Calculated properties

gaseous SnCl2(OiPr), name: dichloro(isopropoxo)tin; ωB97M-V//ωB97X-D3(BJ); Sn 5s contribution to the orbital occupied by the extra electron at the optimized anion geometry: 31 %; Cl 3p contribution to the orbital occupied by the extra electron at the optimized anion geometry: 29 %; Sn 5p contribution to the orbital occupied by the extra electron at the optimized anion geometry: 27 %; O 2p contribution to the orbital occupied by the extra electron at the optimized anion geometry: 8 %; root-mean-square radius of the excess electron's orbital at the optimized anion geometry: 2.1 Å
gaseous SnF4(NH3), name: amminetetrafluorotin; ωB97M-V//ωB97X-D3(BJ); Sn 5s contribution to the orbital occupied by the extra electron at the optimized anion geometry: 41 %; F 2p contribution to the orbital occupied by the extra electron at the optimized anion geometry: 27 %; Sn 5p contribution to the orbital occupied by the extra electron at the optimized anion geometry: 19 %; N 2p contribution to the orbital occupied by the extra electron at the optimized anion geometry: 4 %; residual weight of the relaxed anion's extra-electron orbital after projecting out the occupied free-atom shells: 5 %; root-mean-square radius of the excess electron's orbital at the optimized anion geometry: 1.9 Å
gaseous Sn(NCO)4, name: tetrakis(isocyanato)tin; ωB97M-V//ωB97X-D3(BJ); Sn 5s contribution to the orbital occupied by the extra electron at the optimized anion geometry: 32 %; Sn 5p contribution to the orbital occupied by the extra electron at the optimized anion geometry: 25 %; N 2p contribution to the orbital occupied by the extra electron at the optimized anion geometry: 19 %; O 2p contribution to the orbital occupied by the extra electron at the optimized anion geometry: 10 %; C 2p contribution to the orbital occupied by the extra electron at the optimized anion geometry: 6 %; N 2s contribution to the orbital occupied by the extra electron at the optimized anion geometry: 5 %
gaseous SnF3I, name: trifluoroiodotin; ωB97M-V//ωB97X-D3(BJ); Sn 5s contribution to the orbital occupied by the extra electron at the optimized anion geometry: 36 %; I 5p contribution to the orbital occupied by the extra electron at the optimized anion geometry: 34 %; F 2p contribution to the orbital occupied by the extra electron at the optimized anion geometry: 16 %; Sn 5p contribution to the orbital occupied by the extra electron at the optimized anion geometry: 10 %; root-mean-square radius of the excess electron's orbital at the optimized anion geometry: 2.3 Å